Relaxed structures from a DFT study of Al at the coincidence interface of Ru(0001) with two sheets of graphene

They can include metastable forms and reference structures, such as a clean host or a free molecule. Learned potentials proposed many of the starting structures, and made any amorphous part.

A periodic cell (AlC64Ru90), relaxed in r2SCAN+rVV10 with the first 45 atoms held:
155
Lattice="9.4387 2.3355 0 -6.7419 7.0064 0 -5.3935 1.557 21.6788" pbc="T T T"
C 0.652 2.34 15.32
C -6.762 7.011 15.32
C -4.403 7.597 15.32
C -5.752 7.985 15.275
C -1.706 1.754 15.358
C -3.054 2.145 15.386
C -0.696 2.728 15.373
C 3.01 2.925 15.358
C 1.661 3.314 15.373
C -3.391 3.509 15.397
C 5.372 3.507 15.397
C -4.739 3.899 15.386
C 4.023 3.898 15.386
C -5.076 5.262 15.358
C 3.686 5.261 15.397
C -6.424 5.65 15.373
C -4.065 6.236 15.373
C -8.11 7.398 15.373
C -3.393 8.57 15.373
C -1.033 4.089 15.487
C -2.381 4.481 15.474
C 1.326 4.673 15.488
C 2.339 5.649 15.474
C -2.72 5.847 15.488
C 2.005 7.013 15.487
C -2.046 8.182 15.487
C 0.319 8.764 15.488
C -1.033 9.153 15.474
C -0.021 5.062 15.56
C -0.358 6.428 15.624
C -1.71 6.819 15.56
C 0.657 7.403 15.56
Ru -3.054 1.765 18.671
Ru -7.096 4.091 18.667
Ru -4.411 4.089 18.671
Ru -1.71 4.089 18.667
Ru 1.001 4.087 18.668
Ru 3.694 4.088 18.671
Ru -8.449 6.44 18.668
Ru -5.756 6.429 18.675
Ru -3.065 6.421 18.668
Ru -0.358 6.428 18.653
Ru -7.097 8.766 18.675
Ru -4.402 8.759 18.675
Ru -1.707 8.768 18.667
Ru -0.361 0.195 1.179
Ru -1.71 2.531 1.155
Ru 0.985 2.531 1.159
Ru 3.686 2.532 1.157
Ru 6.382 2.532 1.154
Ru -3.058 4.866 1.159
Ru -0.362 4.867 1.163
Ru 2.335 4.866 1.157
Ru 5.032 4.867 1.157
Ru -4.407 7.201 1.159
Ru -1.709 7.202 1.163
Ru 0.987 7.204 1.157
Ru 3.684 7.202 1.155
Ru 0.985 0.971 3.291
Ru -3.061 3.309 3.288
Ru -0.364 3.304 3.299
Ru 2.334 3.309 3.29
Ru 5.029 3.307 3.287
Ru 7.726 3.305 3.292
Ru -4.408 5.641 3.301
Ru -1.711 5.641 3.293
Ru 0.984 5.637 3.288
Ru 3.685 5.639 3.284
Ru -3.056 7.976 3.287
Ru -0.361 7.977 3.297
Ru 2.335 7.977 3.29
Ru -1.711 2.538 5.412
Ru 0.978 2.535 5.413
Ru 3.68 2.521 5.418
Ru 6.367 2.516 5.409
Ru -0.365 4.849 5.434
Ru -3.066 4.863 5.431
Ru 2.334 4.862 5.421
Ru 5.03 4.86 5.426
Ru -7.108 7.195 5.434
Ru -4.402 7.187 5.41
Ru -1.707 7.197 5.43
Ru 0.973 7.189 5.409
Ru 3.695 7.186 5.41
Ru -1.721 0.971 7.508
Ru -3.067 3.296 7.548
Ru 2.332 3.295 7.537
Ru 5.03 3.307 7.543
Ru -5.754 7.965 7.502
Ru -3.059 7.966 7.546
Ru 2.334 7.959 7.507
Ru -0.358 3.283 7.571
Ru -4.426 5.645 7.56
Ru -1.703 5.639 7.556
Ru 0.976 5.63 7.551
Ru 3.674 5.628 7.552
Ru -0.356 7.977 7.57
Ru -1.699 2.538 9.62
Ru 0.99 2.491 9.632
Ru 3.706 2.519 9.571
Ru -5.757 4.827 9.61
Ru -3.077 4.844 9.57
Ru 2.285 4.836 9.594
Ru -0.367 4.877 9.634
Ru 5.034 4.871 9.635
Al -7.107 7.181 9.562
Ru -4.386 7.18 9.618
Ru -1.727 7.204 9.611
Ru 0.983 7.188 9.58
Ru -0.361 9.54 9.592
C 3.714 2.749 11.8
C 1.001 3.539 11.85
C 3.363 4.132 11.797
C 2.017 4.547 11.846
C -3.051 4.715 11.794
C 4.379 5.109 11.848
C 1.312 2.168 11.932
C -3.715 2.354 11.907
C -1.36 2.925 11.929
C -2.7 3.332 11.86
C -0.348 3.933 11.865
C -0.661 5.306 11.926
C -2.023 5.692 11.857
C -2.35 7.054 11.908
C -3.736 7.429 11.896
C -4.067 8.791 11.854
C -5.42 4.151 12.016
C -4.411 5.112 11.98
C 6.071 3.323 12.137
C -4.753 6.473 12.093
C -1.681 9.367 12.091
C 1.683 5.893 12.196
C 0.342 6.275 12.239
C -1.344 8.013 12.188
C -1.024 1.587 12.299
C 2.686 6.864 12.302
C -6.426 8.214 12.299
C -6.082 6.86 12.385
C -8.774 7.625 12.409
C -0.006 7.625 12.404
C -7.085 5.882 12.51
C 1.001 8.601 12.544
Ru -4.407 2.531 20.712
Ru -1.708 2.535 20.711
Ru -5.755 4.867 20.712
Ru -3.057 4.867 20.71
Ru -0.36 4.871 20.704
Ru 2.342 4.867 20.707
Ru -9.799 7.205 20.712
Ru -7.104 7.204 20.709
Ru -4.405 7.2 20.71
Ru -1.706 7.201 20.704
Ru 0.986 7.204 20.704
Ru -5.752 9.54 20.712
Ru -3.053 9.542 20.708

A periodic cell (AlC64Ru90), relaxed in r2SCAN+rVV10 with the first 45 atoms held:
155
Lattice="9.4387 2.3355 0 -6.7419 7.0064 0 -5.3935 1.557 21.6788" pbc="T T T"
C 0.652 2.34 15.32
C -6.762 7.011 15.32
C -4.403 7.597 15.32
C -5.752 7.985 15.275
C -1.706 1.754 15.358
C -3.054 2.145 15.386
C -0.696 2.728 15.373
C 3.01 2.925 15.358
C 1.661 3.314 15.373
C -3.391 3.509 15.397
C 5.372 3.507 15.397
C -4.739 3.899 15.386
C 4.023 3.898 15.386
C -5.076 5.262 15.358
C 3.686 5.261 15.397
C -6.424 5.65 15.373
C -4.065 6.236 15.373
C -8.11 7.398 15.373
C -3.393 8.57 15.373
C -1.033 4.089 15.487
C -2.381 4.481 15.474
C 1.326 4.673 15.488
C 2.339 5.649 15.474
C -2.72 5.847 15.488
C 2.005 7.013 15.487
C -2.046 8.182 15.487
C 0.319 8.764 15.488
C -1.033 9.153 15.474
C -0.021 5.062 15.56
C -0.358 6.428 15.624
C -1.71 6.819 15.56
C 0.657 7.403 15.56
Ru -3.054 1.765 18.671
Ru -7.096 4.091 18.667
Ru -4.411 4.089 18.671
Ru -1.71 4.089 18.667
Ru 1.001 4.087 18.668
Ru 3.694 4.088 18.671
Ru -8.449 6.44 18.668
Ru -5.756 6.429 18.675
Ru -3.065 6.421 18.668
Ru -0.358 6.428 18.653
Ru -7.097 8.766 18.675
Ru -4.402 8.759 18.675
Ru -1.707 8.768 18.667
Ru -0.359 0.2 1.171
Ru -1.706 2.535 1.175
Ru 0.989 2.537 1.17
Ru 3.685 2.536 1.175
Ru 6.381 2.538 1.16
Ru -3.055 4.869 1.161
Ru -0.362 4.872 1.164
Ru 2.341 4.873 1.16
Ru 5.035 4.872 1.158
Ru -4.402 7.208 1.171
Ru -1.705 7.21 1.164
Ru 0.991 7.205 1.164
Ru 3.688 7.209 1.175
Ru 0.99 0.979 3.325
Ru -3.055 3.314 3.298
Ru -0.363 3.316 3.292
Ru 2.34 3.32 3.291
Ru 5.035 3.315 3.298
Ru 7.727 3.313 3.291
Ru -4.399 5.647 3.29
Ru -1.708 5.65 3.294
Ru 0.991 5.649 3.294
Ru 3.687 5.651 3.298
Ru -3.051 7.989 3.293
Ru -0.358 7.987 3.295
Ru 2.34 7.981 3.292
Ru -1.712 2.536 5.436
Ru 0.991 2.533 5.412
Ru 3.689 2.538 5.436
Ru 6.382 2.538 5.429
Ru -3.057 4.869 5.428
Ru -0.356 4.87 5.431
Ru 2.34 4.87 5.428
Ru 5.035 4.871 5.426
Ru -7.099 7.209 5.412
Ru -4.407 7.206 5.412
Ru -1.711 7.204 5.431
Ru 0.99 7.21 5.431
Ru 3.688 7.202 5.436
Ru -1.717 0.989 7.562
Ru -3.051 3.329 7.567
Ru -0.377 3.312 7.558
Ru 2.354 3.315 7.561
Ru 5.046 3.302 7.568
Ru -4.41 5.633 7.561
Ru -1.706 5.638 7.573
Ru 3.671 5.644 7.568
Ru 0.999 5.655 7.573
Al -5.753 7.984 7.6
Ru -3.047 8 7.558
Ru -0.369 7.989 7.573
Ru 2.348 7.968 7.559
Ru 0.969 2.561 9.629
Ru 2.332 4.845 9.624
Ru -3.073 4.887 9.623
Ru -0.348 4.876 9.579
Ru 5.034 4.869 9.583
Ru -7.114 7.173 9.633
Ru -4.37 7.209 9.628
Ru -1.706 7.194 9.58
Ru 0.98 7.21 9.579
Ru -0.335 9.548 9.624
Ru 3.702 2.531 9.652
Ru -1.712 2.551 9.652
Ru -5.76 4.857 9.651
C -4.403 2.52 11.811
C -1.707 1.744 11.879
C 0.658 2.351 11.897
C 3.019 2.909 11.882
C -3.377 3.503 11.907
C 5.377 3.474 11.909
C -5.08 5.24 11.884
C 3.671 5.251 11.921
C -5.416 6.606 11.864
C -6.786 6.985 11.9
C -4.381 7.564 11.895
C -7.097 8.359 11.863
C -4.738 8.94 11.863
C -2.019 3.117 11.977
C -6.111 4.284 11.993
C 2.655 4.292 11.982
C -3.699 4.864 11.972
C -9.465 7.744 11.971
C -2.379 9.499 11.98
C 0.324 3.701 12.23
C -7.789 6.02 12.232
C -3.044 7.177 12.223
C -1.017 4.086 12.281
C 1.327 4.672 12.306
C -2.705 5.823 12.295
C 1.988 7.002 12.292
C -2.04 8.146 12.277
C 0.308 8.739 12.301
C -1.365 5.434 12.485
C 0.994 6.026 12.494
C -0.699 7.774 12.485
C -0.357 6.411 12.601
Ru -4.404 2.535 20.727
Ru -1.708 2.539 20.71
Ru -5.755 4.868 20.71
Ru -3.055 4.868 20.708
Ru -0.361 4.872 20.708
Ru 2.341 4.872 20.708
Ru -9.799 7.208 20.708
Ru -7.102 7.206 20.713
Ru -4.402 7.205 20.713
Ru -1.705 7.207 20.709
Ru 0.99 7.204 20.708
Ru -5.751 9.543 20.713
Ru -3.051 9.541 20.71

A slab (AlC64Ru90), relaxed in r2SCAN+rVV10 with the first 45 atoms held:
155
Lattice="9.4387 2.3355 0 -6.7419 7.0064 0 0 0 32.23" pbc="T T F"
C 0.99 0.979 9.718
C 2.339 0.591 9.763
C 3.349 1.564 9.815
C 0.652 2.34 9.763
C 9.419 2.34 9.763
C -0.696 2.728 9.815
C 8.071 2.727 9.815
C 3.01 2.925 9.8
C 1.661 3.314 9.815
C 5.372 3.507 9.839
C 4.023 3.898 9.829
C 7.733 4.089 9.8
C 6.385 4.48 9.829
C 3.686 5.261 9.839
C 6.048 5.844 9.839
C -4.065 6.236 9.815
C 4.7 6.234 9.829
C 4.363 7.597 9.8
C 3.015 7.985 9.815
C 4.696 1.176 9.93
C 7.061 1.758 9.931
C 5.709 2.147 9.916
C -1.033 4.089 9.93
C -2.381 4.481 9.916
C 1.326 4.673 9.931
C 2.339 5.649 9.916
C -2.72 5.847 9.931
C 2.005 7.013 9.93
C -0.021 5.062 10.002
C -1.71 6.819 10.002
C 0.657 7.403 10.002
C -0.358 6.428 10.066
Ru -0.355 1.76 13.117
Ru 2.34 1.753 13.117
Ru 5.035 1.762 13.11
Ru -1.71 4.089 13.11
Ru 1.001 4.087 13.111
Ru 3.694 4.088 13.114
Ru 6.385 4.1 13.114
Ru -5.756 6.429 13.117
Ru -3.065 6.421 13.111
Ru -0.358 6.428 13.096
Ru 2.343 6.426 13.11
Ru 5.028 6.424 13.114
Ru 0.99 8.775 13.111
C -0.253 1.305 6.474
C -1.601 1.694 6.486
C 2.107 1.889 6.475
C 0.759 2.278 6.475
C 4.466 2.472 6.497
C 3.118 2.862 6.486
C -1.938 3.056 6.495
C 6.826 3.056 6.495
C -3.287 3.446 6.496
C 5.478 3.445 6.497
C 0.421 3.64 6.494
C -0.927 4.029 6.505
C 2.781 4.224 6.493
C 1.433 4.613 6.503
C -3.624 4.808 6.496
C 5.141 4.808 6.493
C -4.972 5.197 6.486
C 3.792 5.197 6.494
C -1.264 5.392 6.519
C -2.613 5.781 6.508
C 1.096 5.976 6.516
C -0.253 6.365 6.525
C -5.309 6.56 6.475
C 3.455 6.56 6.493
C -6.658 6.949 6.475
C 2.107 6.949 6.504
C -2.95 7.143 6.5
C -4.298 7.533 6.478
C -0.59 7.727 6.52
C -1.938 8.117 6.509
C 1.77 8.311 6.495
C 0.422 8.7 6.506
Ru -1.707 2.538 15.159
Ru 0.993 2.536 15.157
Ru 3.691 2.535 15.16
Ru 6.383 2.537 15.159
Ru 9.081 2.534 15.152
Ru -3.056 4.869 15.158
Ru -0.357 4.872 15.15
Ru 2.341 4.869 15.158
Ru 5.036 4.869 15.165
Ru -4.405 7.202 15.152
Ru -1.704 7.205 15.152
Ru 0.99 7.205 15.152
Ru 3.686 7.207 15.154
Ru -0.357 1.756 17.285
Ru 2.337 1.755 17.285
Ru 5.037 1.753 17.286
Ru -1.706 4.093 17.288
Ru 0.989 4.092 17.288
Ru 3.685 4.091 17.289
Ru 6.384 4.092 17.288
Ru -5.753 6.426 17.305
Ru -3.055 6.426 17.284
Ru -0.358 6.426 17.285
Ru 2.336 6.428 17.284
Ru 5.035 6.429 17.287
Ru 0.99 8.76 17.284
Ru -1.708 2.536 19.42
Ru 0.99 2.533 19.431
Ru 3.688 2.535 19.421
Ru 6.381 2.534 19.42
Ru 9.08 2.532 19.421
Ru -3.055 4.869 19.432
Ru -0.359 4.869 19.423
Ru 2.337 4.867 19.42
Ru 5.036 4.867 19.421
Ru -4.405 7.205 19.42
Ru -1.705 7.205 19.42
Ru 0.989 7.204 19.432
Ru 3.687 7.205 19.421
Ru -0.359 1.759 21.551
Ru 2.337 1.76 21.552
Ru 5.034 1.755 21.561
Ru -1.713 4.093 21.564
Ru 0.991 4.086 21.564
Ru 3.686 4.092 21.561
Ru 6.384 4.092 21.561
Ru -5.752 6.427 21.569
Ru -3.053 6.426 21.55
Ru -0.355 6.432 21.563
Ru 2.336 6.426 21.551
Ru 5.038 6.427 21.552
Ru 0.988 8.76 21.552
Ru -1.706 2.536 23.691
Ru 0.988 2.534 23.695
Ru 3.692 2.529 23.689
Ru 6.387 2.542 23.689
Ru 9.089 2.53 23.658
Ru -3.055 4.873 23.695
Ru -0.358 4.871 23.686
Ru 2.337 4.87 23.691
Ru 5.027 4.87 23.689
Ru -4.411 7.201 23.657
Ru -1.705 7.204 23.691
Ru 0.992 7.204 23.695
Ru 3.687 7.215 23.658
Ru -0.375 1.773 25.741
Ru 2.349 1.777 25.738
Ru 5.073 1.756 25.732
Ru -1.698 4.071 25.74
Ru 1.003 4.111 25.74
Ru 3.667 4.06 25.732
Ru 6.364 4.127 25.732
Ru -3.033 6.434 25.741
Ru -0.38 6.43 25.74
Ru 2.332 6.406 25.74
Ru 5.047 6.41 25.738
Ru 0.967 8.763 25.739
Al -5.752 6.428 25.905

A slab (AlC64Ru90), relaxed in r2SCAN+rVV10 with the first 45 atoms held:
155
Lattice="9.4387 2.3355 0 -6.7419 7.0064 0 0 0 32.23" pbc="T T F"
C 0.99 0.979 9.718
C 2.339 0.591 9.763
C 3.349 1.564 9.815
C 0.652 2.34 9.763
C 9.419 2.34 9.763
C -0.696 2.728 9.815
C 8.071 2.727 9.815
C 3.01 2.925 9.8
C 1.661 3.314 9.815
C 5.372 3.507 9.839
C 4.023 3.898 9.829
C 7.733 4.089 9.8
C 6.385 4.48 9.829
C 3.686 5.261 9.839
C 6.048 5.844 9.839
C -4.065 6.236 9.815
C 4.7 6.234 9.829
C 4.363 7.597 9.8
C 3.015 7.985 9.815
C 4.696 1.176 9.93
C 7.061 1.758 9.931
C 5.709 2.147 9.916
C -1.033 4.089 9.93
C -2.381 4.481 9.916
C 1.326 4.673 9.931
C 2.339 5.649 9.916
C -2.72 5.847 9.931
C 2.005 7.013 9.93
C -0.021 5.062 10.002
C -1.71 6.819 10.002
C 0.657 7.403 10.002
C -0.358 6.428 10.066
Ru -0.355 1.76 13.117
Ru 2.34 1.753 13.117
Ru 5.035 1.762 13.11
Ru -1.71 4.089 13.11
Ru 1.001 4.087 13.111
Ru 3.694 4.088 13.114
Ru 6.385 4.1 13.114
Ru -5.756 6.429 13.117
Ru -3.065 6.421 13.111
Ru -0.358 6.428 13.096
Ru 2.343 6.426 13.11
Ru 5.028 6.424 13.114
Ru 0.99 8.775 13.111
C -0.372 1.349 6.465
C 1.987 1.932 6.465
C 0.639 2.321 6.467
C 4.347 2.516 6.485
C 2.999 2.905 6.476
C -2.058 3.1 6.484
C 6.707 3.1 6.485
C 5.358 3.489 6.486
C 0.302 3.684 6.486
C -1.046 4.073 6.495
C 7.718 4.073 6.476
C 2.662 4.268 6.485
C 1.313 4.657 6.495
C -3.743 4.852 6.484
C 5.021 4.852 6.483
C 3.673 5.241 6.486
C -1.384 5.436 6.507
C -2.732 5.825 6.495
C 6.033 5.825 6.485
C 0.976 6.019 6.508
C -0.372 6.409 6.514
C -5.429 6.603 6.465
C 3.336 6.603 6.485
C 1.988 6.992 6.496
C -3.069 7.187 6.486
C -4.417 7.576 6.466
C 4.347 7.576 6.476
C -0.709 7.771 6.508
C -2.058 8.16 6.495
C 1.65 8.355 6.487
C 0.302 8.744 6.496
C 2.662 9.328 6.467
Ru -0.356 4.873 15.148
Ru 0.988 7.204 15.147
Ru -1.707 2.537 15.159
Ru 0.994 2.536 15.152
Ru 3.689 2.534 15.156
Ru 6.384 2.537 15.157
Ru 9.079 2.535 15.156
Ru -3.058 4.869 15.16
Ru 2.341 4.87 15.164
Ru 5.035 4.872 15.159
Ru -4.401 7.206 15.16
Ru -1.703 7.203 15.155
Ru 3.686 7.203 15.156
Ru -0.357 1.756 17.286
Ru 2.338 1.76 17.298
Ru 5.036 1.753 17.285
Ru -1.707 4.094 17.285
Ru 0.989 4.092 17.289
Ru 3.686 4.092 17.293
Ru 6.384 4.093 17.288
Ru -5.751 6.428 17.286
Ru -3.054 6.428 17.289
Ru -0.356 6.426 17.293
Ru 2.336 6.427 17.29
Ru 5.032 6.426 17.3
Ru 0.987 8.761 17.285
Ru -1.705 2.535 19.418
Ru 0.989 2.53 19.418
Ru 3.688 2.53 19.419
Ru 6.383 2.535 19.419
Ru 9.079 2.532 19.418
Ru -3.057 4.869 19.424
Ru -0.363 4.871 19.419
Ru 2.338 4.869 19.45
Ru 5.039 4.871 19.42
Ru -4.404 7.207 19.424
Ru -1.705 7.204 19.424
Ru 0.986 7.208 19.419
Ru 3.688 7.208 19.419
Ru 0.987 4.093 21.535
Ru 3.688 4.09 21.536
Ru 2.34 6.43 21.535
Ru -0.361 1.756 21.561
Ru 2.337 1.757 21.561
Ru 5.035 1.759 21.556
Ru -1.705 4.091 21.556
Ru 6.385 4.091 21.561
Ru -5.755 6.427 21.556
Ru -3.055 6.428 21.558
Ru -0.358 6.428 21.561
Ru 5.034 6.427 21.561
Ru 0.991 8.765 21.561
Ru -1.717 2.536 23.701
Ru 0.988 2.52 23.697
Ru 3.686 2.522 23.694
Ru 6.39 2.526 23.701
Ru 9.086 2.545 23.701
Ru -3.035 4.871 23.693
Ru -0.369 4.88 23.694
Al 2.339 4.872 23.693
Ru 5.051 4.877 23.697
Ru -4.413 7.19 23.693
Ru -1.715 7.224 23.693
Ru 0.978 7.217 23.697
Ru 3.701 7.212 23.694
Ru 2.338 1.736 25.722
Ru -0.35 1.779 25.743
Ru 5.023 1.766 25.745
Ru -1.692 4.1 25.745
Ru 0.979 4.088 25.748
Ru 3.698 4.086 25.749
Ru 6.362 4.091 25.743
Ru -5.753 6.414 25.746
Ru -3.055 6.429 25.746
Ru -0.377 6.441 25.723
Ru 2.341 6.441 25.748
Ru 5.054 6.44 25.722
Ru 1.004 8.747 25.744

A slab (AlC64Ru91), relaxed in r2SCAN+rVV10 with the first 45 atoms held:
156
Lattice="9.4387 2.3355 0 -6.7419 7.0064 0 0 0 32.23" pbc="T T F"
C 0.99 0.979 9.718
C 2.339 0.591 9.763
C 3.349 1.564 9.815
C 0.652 2.34 9.763
C 9.419 2.34 9.763
C -0.696 2.728 9.815
C 8.071 2.727 9.815
C 3.01 2.925 9.8
C 1.661 3.314 9.815
C 5.372 3.507 9.839
C 4.023 3.898 9.829
C 7.733 4.089 9.8
C 6.385 4.48 9.829
C 3.686 5.261 9.839
C 6.048 5.844 9.839
C -4.065 6.236 9.815
C 4.7 6.234 9.829
C 4.363 7.597 9.8
C 3.015 7.985 9.815
C 4.696 1.176 9.93
C 7.061 1.758 9.931
C 5.709 2.147 9.916
C -1.033 4.089 9.93
C -2.381 4.481 9.916
C 1.326 4.673 9.931
C 2.339 5.649 9.916
C -2.72 5.847 9.931
C 2.005 7.013 9.93
C -0.021 5.062 10.002
C -1.71 6.819 10.002
C 0.657 7.403 10.002
C -0.358 6.428 10.066
Ru -0.355 1.76 13.117
Ru 2.34 1.753 13.117
Ru 5.035 1.762 13.11
Ru -1.71 4.089 13.11
Ru 1.001 4.087 13.111
Ru 3.694 4.088 13.114
Ru 6.385 4.1 13.114
Ru -5.756 6.429 13.117
Ru -3.065 6.421 13.111
Ru -0.358 6.428 13.096
Ru 2.343 6.426 13.11
Ru 5.028 6.424 13.114
Ru 0.99 8.775 13.111
Al 1.623 3.565 4.447
C -0.057 0.231 6.491
C 2.306 0.808 6.495
C 4.665 1.399 6.521
C -0.399 1.589 6.497
C -1.743 1.984 6.504
C 7.023 1.985 6.516
C 1.969 2.17 6.515
C 0.612 2.562 6.52
C 4.335 2.76 6.515
C 2.987 3.15 6.528
C -2.08 3.346 6.515
C 6.686 3.346 6.505
C -3.427 3.737 6.509
C 5.34 3.737 6.51
C 0.273 3.933 6.544
C -1.076 4.323 6.535
C 2.647 4.52 6.536
C -3.764 5.098 6.506
C 5.003 5.099 6.509
C -5.111 5.488 6.497
C 3.659 5.494 6.518
C -1.406 5.684 6.541
C -2.753 6.071 6.519
C 0.954 6.275 6.547
C -0.394 6.657 6.547
C -5.45 6.847 6.488
C 3.316 6.852 6.511
C 1.967 7.242 6.524
C -3.088 7.432 6.511
C -0.73 8.018 6.531
C 1.629 8.602 6.508
C 1.29 4.912 6.553
Ru -1.706 2.537 15.159
Ru 0.993 2.536 15.156
Ru 3.69 2.534 15.159
Ru 6.384 2.536 15.157
Ru 9.079 2.535 15.156
Ru -3.055 4.869 15.157
Ru -0.357 4.872 15.151
Ru 2.341 4.87 15.157
Ru 5.036 4.87 15.163
Ru -4.402 7.204 15.156
Ru -1.704 7.204 15.151
Ru 0.989 7.205 15.152
Ru 3.686 7.204 15.159
Ru -0.358 1.756 17.289
Ru 2.339 1.756 17.289
Ru 5.036 1.754 17.287
Ru -1.706 4.093 17.287
Ru 0.989 4.093 17.287
Ru 3.686 4.091 17.29
Ru 6.384 4.091 17.29
Ru -5.752 6.427 17.289
Ru -3.054 6.427 17.287
Ru -0.358 6.427 17.284
Ru 2.337 6.427 17.288
Ru 5.035 6.427 17.29
Ru 0.989 8.761 17.287
Ru -1.707 2.534 19.422
Ru 0.99 2.534 19.422
Ru 3.687 2.533 19.422
Ru 6.384 2.533 19.422
Ru 9.08 2.533 19.422
Ru -3.055 4.869 19.422
Ru -0.358 4.869 19.422
Ru 2.338 4.869 19.422
Ru 5.035 4.869 19.423
Ru -4.403 7.204 19.422
Ru -1.706 7.204 19.422
Ru 0.99 7.204 19.422
Ru 3.686 7.204 19.422
Ru -0.358 1.756 21.559
Ru 2.338 1.756 21.559
Ru 5.035 1.756 21.559
Ru -1.706 4.092 21.559
Ru 0.99 4.091 21.559
Ru 3.687 4.091 21.559
Ru 6.384 4.092 21.559
Ru -5.752 6.427 21.559
Ru -3.055 6.427 21.559
Ru -0.358 6.427 21.559
Ru 2.338 6.427 21.559
Ru 5.035 6.427 21.559
Ru 0.99 8.762 21.559
Ru -1.705 2.535 23.689
Ru 0.991 2.535 23.689
Ru 3.688 2.535 23.689
Ru 6.385 2.534 23.689
Ru 9.082 2.535 23.689
Ru -3.054 4.87 23.689
Ru -0.357 4.87 23.689
Ru 2.34 4.87 23.689
Ru 5.036 4.87 23.689
Ru -4.402 7.205 23.689
Ru -1.705 7.205 23.689
Ru 0.991 7.205 23.689
Ru 3.688 7.206 23.689
Ru -0.358 1.757 25.734
Ru 2.339 1.757 25.734
Ru 5.036 1.757 25.734
Ru -1.706 4.093 25.734
Ru 0.991 4.093 25.734
Ru 3.688 4.093 25.734
Ru 6.384 4.093 25.734
Ru -5.751 6.428 25.734
Ru -3.054 6.428 25.734
Ru -0.357 6.428 25.734
Ru 2.339 6.428 25.734
Ru 5.036 6.428 25.734
Ru 0.991 8.764 25.734

A slab (AlC64Ru91), relaxed in r2SCAN+rVV10 with the first 45 atoms held:
156
Lattice="9.4387 2.3355 0 -6.7419 7.0064 0 0 0 32.23" pbc="T T F"
C 0.99 0.979 9.718
C 2.339 0.591 9.763
C 3.349 1.564 9.815
C 0.652 2.34 9.763
C 9.419 2.34 9.763
C -0.696 2.728 9.815
C 8.071 2.727 9.815
C 3.01 2.925 9.8
C 1.661 3.314 9.815
C 5.372 3.507 9.839
C 4.023 3.898 9.829
C 7.733 4.089 9.8
C 6.385 4.48 9.829
C 3.686 5.261 9.839
C 6.048 5.844 9.839
C -4.065 6.236 9.815
C 4.7 6.234 9.829
C 4.363 7.597 9.8
C 3.015 7.985 9.815
C 4.696 1.176 9.93
C 7.061 1.758 9.931
C 5.709 2.147 9.916
C -1.033 4.089 9.93
C -2.381 4.481 9.916
C 1.326 4.673 9.931
C 2.339 5.649 9.916
C -2.72 5.847 9.931
C 2.005 7.013 9.93
C -0.021 5.062 10.002
C -1.71 6.819 10.002
C 0.657 7.403 10.002
C -0.358 6.428 10.066
Ru -0.355 1.76 13.117
Ru 2.34 1.753 13.117
Ru 5.035 1.762 13.11
Ru -1.71 4.089 13.11
Ru 1.001 4.087 13.111
Ru 3.694 4.088 13.114
Ru 6.385 4.1 13.114
Ru -5.756 6.429 13.117
Ru -3.065 6.421 13.111
Ru -0.358 6.428 13.096
Ru 2.343 6.426 13.11
Ru 5.028 6.424 13.114
Ru 0.99 8.775 13.111
Al 1.567 3.309 4.44
C -0.451 1.315 6.493
C 1.917 1.896 6.507
C 0.56 2.288 6.511
C 4.283 2.486 6.513
C 2.935 2.875 6.521
C -2.132 3.072 6.506
C 6.634 3.072 6.505
C 5.288 3.462 6.509
C 0.221 3.659 6.533
C -1.128 4.048 6.524
C 7.643 4.045 6.499
C 2.595 4.246 6.529
C 1.239 4.638 6.546
C -3.816 4.824 6.499
C 4.951 4.825 6.504
C 3.607 5.22 6.514
C -1.458 5.409 6.532
C -2.805 5.797 6.512
C 5.96 5.798 6.502
C 0.902 6.001 6.543
C -0.446 6.383 6.543
C -5.502 6.574 6.485
C 3.264 6.578 6.509
C 1.916 6.968 6.524
C -3.14 7.158 6.506
C -4.488 7.54 6.49
C 4.275 7.549 6.493
C -0.781 7.744 6.531
C -2.129 8.131 6.519
C 1.577 8.328 6.51
C 0.23 8.717 6.518
C 2.589 9.298 6.49
Ru -1.706 2.537 15.159
Ru 0.993 2.536 15.156
Ru 3.69 2.534 15.159
Ru 6.384 2.536 15.157
Ru 9.079 2.535 15.156
Ru -3.055 4.869 15.157
Ru -0.357 4.872 15.151
Ru 2.341 4.87 15.157
Ru 5.036 4.87 15.163
Ru -4.402 7.204 15.156
Ru -1.704 7.204 15.151
Ru 0.989 7.205 15.152
Ru 3.686 7.204 15.159
Ru -0.358 1.757 17.289
Ru 2.339 1.756 17.289
Ru 5.036 1.754 17.287
Ru -1.706 4.093 17.288
Ru 0.989 4.093 17.287
Ru 3.686 4.091 17.29
Ru 6.384 4.091 17.29
Ru -5.752 6.427 17.289
Ru -3.054 6.427 17.287
Ru -0.358 6.427 17.284
Ru 2.337 6.427 17.288
Ru 5.035 6.428 17.29
Ru 0.989 8.761 17.287
Ru -1.707 2.534 19.422
Ru 0.99 2.534 19.422
Ru 3.687 2.533 19.422
Ru 6.384 2.533 19.422
Ru 9.08 2.533 19.422
Ru -3.055 4.869 19.422
Ru -0.358 4.869 19.422
Ru 2.338 4.869 19.422
Ru 5.035 4.869 19.423
Ru -4.403 7.204 19.422
Ru -1.706 7.204 19.422
Ru 0.99 7.204 19.422
Ru 3.686 7.204 19.422
Ru -0.358 1.756 21.559
Ru 2.338 1.756 21.559
Ru 5.035 1.756 21.559
Ru -1.706 4.092 21.559
Ru 0.99 4.091 21.559
Ru 3.687 4.091 21.559
Ru 6.384 4.092 21.559
Ru -5.752 6.427 21.559
Ru -3.055 6.427 21.559
Ru -0.358 6.427 21.559
Ru 2.338 6.427 21.559
Ru 5.035 6.427 21.559
Ru 0.99 8.763 21.559
Ru -1.705 2.535 23.689
Ru 0.991 2.535 23.69
Ru 3.688 2.535 23.689
Ru 6.385 2.534 23.689
Ru 9.082 2.535 23.69
Ru -3.054 4.87 23.689
Ru -0.357 4.87 23.69
Ru 2.34 4.87 23.689
Ru 5.036 4.87 23.689
Ru -4.402 7.205 23.69
Ru -1.705 7.205 23.69
Ru 0.991 7.206 23.69
Ru 3.688 7.206 23.69
Ru -0.358 1.757 25.734
Ru 2.339 1.757 25.734
Ru 5.036 1.757 25.734
Ru -1.706 4.093 25.734
Ru 0.991 4.093 25.734
Ru 3.688 4.093 25.734
Ru 6.384 4.093 25.734
Ru -5.751 6.428 25.734
Ru -3.054 6.428 25.734
Ru -0.358 6.428 25.734
Ru 2.339 6.428 25.734
Ru 5.036 6.428 25.734
Ru 0.991 8.764 25.734
